First-principles data

DFT-r2SCAN run on TiAlGa2O6 (No. 146) (remark: doubtful: it includes the strain energy of another functional's geometry) finished: mixing energy relative to TiAl3O6 and TiGa3O6 in the R3 structure = 2.296 meV/atom